* rutile TiO2 (space group P4_2/mnm, tetragonal), Ti-site Re (Re_Ti), charge +3, atom: Ti with 6 O at 1.88 to 2.10 Å, 3.7 Å from the defect: PBEsol ΔSCF on r²SCAN geometries (remark: such values missed their lab check, which had only other elements) Ti 2p binding energy shift with respect to the pristine bulk -0.08 eV